Simulation summary

## hafnium digermanide (001) (Cmcm) grown on AgScSe$_{2}$(10-14) (P-3m1)
r²SCAN+rVV10 results
remark: this method failed a lab check: work of separation
work of separation: 1.41 J/m²

## Fm-3m NiSi2(110) on I-42d ZnSiAs2(110)
r²SCAN+rVV10 results
remark: this method failed a lab check: work of separation
work of separation: 1.54 J/m²

## R3m BaTiO3(11-20) on F-43m HoNiSb(110)
r²SCAN+rVV10 results
work of separation: 1.71 J/m²
shortest distance across: 2.01 Å
interface dipole: 0.07 eV

## strontium germanate (11-1) (C2/c) grown on selenium(10-10) (P3$_{1}$21)
r²SCAN+rVV10 results
work of separation: 0.26 J/m²
shortest distance across: 2.55 Å
interface dipole: 0.11 eV